{"compound": "bare NiSi (010) substrate (Pnma axes, b < a, c)", "system": "surface Ni atom (bonded to 5 Si, and to Cl of the adsorbate; level with the adsorbate-free surface's top heavy atom) beside reacted MoCl5 (split into Cl4Mo (on Ni and Si) and Cl (on Si)), coverage 0.89 per nm²", "method": "PBEsol ΔSCF on r²SCAN+rVV10 geometries", "remark": "its lab check passed, but had no case like this; the thin slab distorts; the surface is metastable, as it has a lower form; its calibration, in a metal, may not carry over; other products may be lower", "core-level Ni 2p3/2 binding energy (from the Fermi level, calibrated to one measured line) [eV]": 852.53}